First-principles data

Tl4Ga4S3Se5 (space group P3m1) (+1% biaxial strain in the (0001) plane) was studied in PBE+D3(BJ), where its average volume per atom equals 26.6 Å³ per atom.
MgGeZn2O4 (space group Pm) was studied in MACE-MPA-0 (machine-learned potential), where its average volume per atom equals 13.7 Å³ per atom.